Computed values

1. KNiH9C2O10 [P-1]: r2SCAN+U C 2p PDOS per atom integrated over occupied states 1.4, occupied C 2p band centre relative to the VBM -6.04 eV, O 2p PDOS per atom integrated over occupied states 4.9, occupied O 2p band centre relative to the VBM -3.88 eV
2. RbRhNpSe3 [P21/m]: r2SCAN+rVV10 Rb 4p PDOS per atom integrated over occupied states 6.0, mean energy of the filled rubidium 4p states measured from the Fermi level -11.36 eV, Rh 4d PDOS per atom integrated over occupied states 8.2, mean energy of the filled rhodium 4d states measured from the Fermi level -2.60 eV, Np 6d PDOS per atom integrated over occupied states 2.2, Np 5f PDOS per atom integrated over occupied states 4.1
3. KNaZnS2 [C2/c]: HSE06 hybrid DFT calculated minimum direct band gap 3.52 eV, calculated band gap with SOC 3.51 eV
4. Sm7Rh3 [P63mc]: r2SCAN meta-GGA Sm 5d PDOS per atom integrated over occupied states 2.1, mean energy of the filled samarium 5d states measured from the Fermi level -1.74 eV, Rh 4d PDOS per atom integrated over occupied states 8.4, mean energy of the filled rhodium 4d states measured from the Fermi level -2.63 eV
5. V4C2AsP [P-6m2]: r2SCAN meta-GGA (remark: metallic, and in good metals electrons carry most of the heat) ratio of bulk modulus to shear modulus 1.56, compressional wave velocity 8.30 km s⁻¹, transverse acoustic velocity 4.88 km s⁻¹, average speed of sound 5.41 km s⁻¹, Debye temperature 716 K, κ_L,min 2.0 W/(m·K)
6. NaTlCuBr3 [P21/m]: r2SCAN+rVV10 m_e* (DOS) 0.65 m₀, effective density of states in the conduction band at room temperature 1.3e+19 per cm³, energy offset of the second conduction band from the first 0.55 eV, hole effective mass m_h* 6.5 m₀, m*_DOS,h 9.7 m₀, 300 K effective density of valence-band states N_V 7.6e+20 per cm³
7. NbCoRh2 [P4/mmm]: r2SCAN meta-GGA Nb 4d PDOS per atom integrated over occupied states 4.1, mean energy of the filled niobium 4d states measured from the Fermi level -3.35 eV, Co 3d PDOS per atom integrated over occupied states 7.7, mean energy of the filled cobalt 3d states measured from the Fermi level -2.37 eV, Rh 4d PDOS per atom integrated over occupied states 8.3, mean energy of the filled rhodium 4d states measured from the Fermi level -3.16 eV
8. ZrIrZn [Cmcm]: r2SCAN meta-GGA calculated band gap E_g 0.00 eV
9. Cs3LiPa3Se8 [R-3m]: r2SCAN+rVV10 opposite-spin valence band edge below the VBM 1.45 eV, width of the fully spin-polarized energy window above the CBM 0.19 eV
10. Zr3Ni6Ga2 [Im-3m]: r2SCAN meta-GGA single-crystal elastic constant C11 236 GPa, single-crystal elastic constant C12 125 GPa, single-crystal elastic constant C44 96.5 GPa
11. La2SnSi2 [Cmmm]: r2SCAN meta-GGA (remark: elastically unstable) single-crystal elastic constant C11 122 GPa, single-crystal elastic constant C12 38.6 GPa, single-crystal elastic constant C13 66.4 GPa, single-crystal elastic constant C22 105 GPa, single-crystal elastic constant C23 32.3 GPa, single-crystal elastic constant C33 114 GPa
12. Cu6Zn [R-3]: r2SCAN meta-GGA electronic density of states at the Fermi level N(E_F) 0.29 per eV per atom